DFT results

We ran ωB97M-V//PBE0-D3(BJ) on the gas-phase reaction Fe(triaz)3 → Fe(triaz)2 + triaz (triaz: 1,3-diisopropyltriazenido) (remark: not checked against measurements; the functionals disagree widely; a ground state's spin is unsure) and found that its reaction Gibbs free energy at 700 K and 1 bar is -20 kJ/mol.
When the gas-phase reaction Cu(C5Me5)2 → Cu(C5Me5) + C5Me5 is calculated with ωB97M-V//PBE0-D3(BJ) (remark: not checked against measurements; the functionals disagree widely), the reaction Gibbs free energy at 700 K and 1 bar is 76 kJ/mol.